## Ag7Nb (#225)
PBEsol results
remark: doubtful: a missing or small moment may come from starting with too little spin, or none
electronic DOS in a window of about ±0.2 eV centered on the Fermi energy: 1.171 states/eV per atom

## ZrMo2 (Fd-3m), on the lattice of ZrCo2
r²SCAN+rVV10 results
electronic DOS in a window of about ±0.2 eV centered on the Fermi energy: 0.564 states/eV per atom

## Ru3CoNiGa5 (P4mm), at 8 GPa
HSE06 results
electronic DOS in a window of about ±0.2 eV centered on the Fermi energy: 0.287 states/eV per atom

## MgSc2N (P63/mmc), +3% biaxial strain in the (0001) plane
r2SCAN results
electronic DOS in a window of about ±0.2 eV centered on the Fermi energy: 0.954 states/eV per atom
energy difference ΔE with respect to the unstrained lattice: 20.89 meV per atom
direction-averaged in-plane stress σ_ip (positive for tension): 6.063 GPa

## CMo2PrSi2 (#123), (001)-plane biaxial strain: -2.25%
HSE06 results
electronic DOS in a window of about ±0.2 eV centered on the Fermi energy: 0.318 states/eV per atom

## Co2In2Pd3 (#12)
PBEsol+SOC results
electronic DOS in a window of about ±0.2 eV centered on the Fermi energy: 0.880 states/eV per atom
largest on-site spin moment: 1.535 Bohr magnetons
maximum on-site orbital magnetic moment (absolute value): 0.091 Bohr magnetons

## aluminum diboride (#191)
r2SCAN results
electronic DOS in a window of about ±0.2 eV centered on the Fermi energy: 0.116 states/eV per atom

## AuPd3 (#65), under an applied pressure of 6 GPa
HSE06 results
remark: doubtful: it relaxed to a cell whose proportions differ from the given one's by over 8%
electronic DOS in a window of about ±0.2 eV centered on the Fermi energy: 0.914 states/eV per atom
average v_F: 3.640 10⁵ m/s

## Cr4RhPt (F-43m)
PBEsol+SOC results
electronic DOS in a window of about ±0.2 eV centered on the Fermi energy: 0.902 states/eV per atom

## silver antimony telluride (#166)
PBEsol results
electronic DOS in a window of about ±0.2 eV centered on the Fermi energy: 0.283 states/eV per atom
average v_F: 7.006 10⁵ m/s
Hill shear modulus: 21.05 GPa
Hill-averaged Young's modulus: 56.69 GPa
structural energy difference relative to the Amm2 form: -72.36 meV per atom
Poisson's ratio (Hill): 0.346

## AlMgPd6 (#123)
r2SCAN results
electronic DOS in a window of about ±0.2 eV centered on the Fermi energy: 0.885 states/eV per atom
Hill shear modulus: 40.32 GPa
Hill-averaged Young's modulus: 111.5 GPa
stiffness matrix element C11: 177.7 GPa
stiffness matrix element C12: 145.5 GPa
stiffness matrix element C13: 150.6 GPa

## Au2Ni3Zn3 (#115), ε_[001] = -0.75%, uniaxial
WC results
electronic DOS in a window of about ±0.2 eV centered on the Fermi energy: 0.397 states/eV per atom

## AgLaNSn (#63)
OFR2 results
electronic DOS in a window of about ±0.2 eV centered on the Fermi energy: 0.475 states/eV per atom

## CIn2Ti6 (#225)
BEEF-vdW results
electronic DOS in a window of about ±0.2 eV centered on the Fermi energy: 1.354 states/eV per atom
near-E_F spin polarization: -21.50 %
largest on-site spin moment: 0.279 Bohr magnetons

## AlC2SiZr4 (#187), same cell size and shape as Zr4GaSiC2
PBEsol results
electronic DOS in a window of about ±0.2 eV centered on the Fermi energy: 0.371 states/eV per atom

## Hf8Zn (#139), under an applied pressure of 2 GPa
r2SCAN results
electronic DOS in a window of about ±0.2 eV centered on the Fermi energy: 0.867 states/eV per atom